DFT results

Al(CH3)Cl2 adsorbed on Al-terminated RuAl(100) / rev-vdW-DF2 (remark: this method missed its lab check on binding energies) / Gibbs adsorption energy within the harmonic approximation at 200 °C and 10 Pa -0.82 eV / Gibbs adsorption energy within the harmonic approximation at 300 °C and 10 Pa -0.55 eV / Gibbs adsorption energy within the harmonic approximation at 400 °C and 10 Pa -0.27 eV
gaseous Hf(NEt2), name: (diethylamido)hafnium / ωB97X-D3(BJ) / vibrational zero-point energy 3.779 eV
isolated neutral K–Ni atom pair, lowest-energy electronic state found / scalar-relativistic r2SCAN / ΔE from the lowest to the next-lowest electronic configuration found at R = 0.25 Å 0.40 eV / ΔE from the lowest to the next-lowest electronic configuration found at R = 0.35 Å 0.61 eV / ΔE from the lowest to the next-lowest electronic configuration found at R = 0.4 Å 0.08 eV / ΔE from the lowest to the next-lowest electronic configuration found at R = 0.6 Å 0.33 eV / ΔE from the lowest to the next-lowest electronic configuration found at R = 1.8 Å 0.91 eV / ΔE from the lowest to the next-lowest electronic configuration found at R = 2 Å 0.07 eV
reaction Ir(acac)3(g) + 21/2 O2(g) → Ir(s) + 9 CO2(g) + 6 CO(g) + 15/2 H2(g) + 3 H2O(g), acac: acetylacetonate / ωB97M-V with measured sublimation enthalpies (remark: this method missed its lab check) / enthalpy of reaction at 298 K -38.55 eV
amorphous In-Ga-Zn-O (In:Ga:Zn = 2:2:1), Ga atom (bonded to 4 O; 3.39 Å from the defect) at interstitial H (charge -1; as H on metal; nearest metals In at 1.7 Å, In at 3.1 Å, In at 3.2 Å, Ga at 3.4 Å and Ga at 3.5 Å) / r2SCAN meta-GGA (remark: such values missed their lab check; a learned potential made the glass; usually not the lowest form at this charge; includes a lasting rearrangement of the glass; the sign means little, as η is near 1) / C_Q(⁷¹Ga) 18.2 MHz / asymmetry parameter of the nuclear quadrupole interaction 0.94
amorphous SiO2 with 4.1 OH per nm², reaction Ru(acac)2(CO)2 → Ru(acac)2(CO)* + CO (Ru(acac)2(CO)2 = bis(acetylacetonato)dicarbonylruthenium) at a full inhibitor layer of (dimethylamino)trimethylsilane (bound by SiMe3(NMe2) + H* → SiC3H9* + C2H7N; 2.8 per nm²), 1.45 nm² cell / optB88-vdW//r2SCAN+rVV10 (remark: not checked against measurements; a higher saddle may lie on the way; from a constrained structure, not a true saddle; one patch of a glass that a learned potential made; the slab has a lower form) / energy of the transition state with respect to the separated reactants 2.04 eV / ΔE‡ (from the adsorbed state) 3.20 eV / inhibitor-induced shift in transition-state energy (inhibited minus uninhibited surface, each at its best site) 1.58 eV
isolated neutral Pd–Hf atom pair, lowest electronic state found, head-on collision, vs. center-of-mass energy / scalar-relativistic MP2 (remark: not checked against measurements; lacks spin-orbit coupling, which matters here; far from CCSD(T), as second order isn't enough) / classical turning point at 1 eV 1.740 angstrom / classical turning point at 3 eV 1.685 angstrom / classical turning point at 10 eV 1.562 angstrom
β-ZrF4(100), reaction Zr* + 4 F* + Si(CH3)3(OCH3)(g) → Zr vacancy + ZrF3(OCH3)(g) + SiF(CH3)3(g) at a top Zr atom (originally bonded to 6 F), 1.54 nm² cell / r2SCAN+rVV10 (remark: this method missed its lab check on which materials etch) / overall reaction energy, normalized per atom removed 3.28 eV
gaseous SiMe(NMe2)2, name: bis(dimethylamido)(methyl)silicon / binary-encounter-Bethe (BEB) theory on Hartree-Fock orbitals with an ωB97M-V threshold (remark: not checked against measurements) / electron-impact total ionization cross section (TICS) at 8 eV 0.371 Å² / electron-impact total ionization cross section (TICS) at 10 eV 0.867 Å² / electron-impact total ionization cross section (TICS) at 12 eV 1.66 Å² / electron-impact total ionization cross section (TICS) at 15 eV 3.28 Å² / electron-impact total ionization cross section (TICS) at 20 eV 7.83 Å² / electron-impact total ionization cross section (TICS) at 30 eV 14.7 Å²
the reaction MoO(OH)* + H* → MoO* + H2O* on Mo/N-terminated β-Mo2N(001) / rev-vdW-DF2 (remark: the program warned about an electronic state; the saddle is only one stage's, and another may be higher; DFT didn't follow the whole path) / r(Mo···O) of the scissile bond in the transition structure 2.19 angstrom / oxygen-hydrogen distance in the activated complex (bond being formed) 1.18 angstrom / ν_imag of the transition state (magnitude, slab frozen) 1179 cm^-1 / net atomic Bader charges summed over the adsorbate in the transition state -0.53 e / zero-point energy contribution to the forward activation barrier 0.01 eV
an isolated pair of neutral S and Ge atoms, lowest electronic state found, head-on collision, by centre-of-mass energy / scalar-relativistic ωB97M-V (remark: not checked against measurements) / classical turning point at 1 eV 1.537 angstrom / classical turning point at 3 eV 1.492 angstrom / classical turning point at 10 eV 1.381 angstrom / classical turning point at 30 eV 1.206 angstrom / classical turning point at 100 eV 0.943 angstrom / classical turning point at 300 eV 0.711 angstrom
gaseous FeMe2, name: dimethyliron / ωB97M-V without VV10//ωB97X-D3(BJ) (remark: not checked against measurements) / orientationally averaged static electronic polarizability 8.44 Å3